formula & space group & system & method & theoretical bandgap energy [eV] \\
\hline
TiMoTe$_4$ & P-6m2 & [11-20]–[0001] shear strain: +3% & rVV10 & 0.0 \\